When a Zn atom (bonded to 4 O at 1.96 to 2.02 Å) in amorphous InGaZnO4 of low density (5.24 g/cm³) (defect-free, quenched sample 4) is calculated with LAK on r2SCAN geometries (remark: such values missed their lab check; a learned potential made the glass; the sign means little, as η is near 1), the quadrupole coupling C_Q of ⁶⁷Zn is 14.4 MHz.